With DFT-HSE06, we obtain for inverse spinel NiFe2O4 (Imma) (remark: with a line 96% as strong at 551 cm⁻¹) a frequency of the most intense IR-active phonon with the HSE06 hybrid functional of 533 1/cm.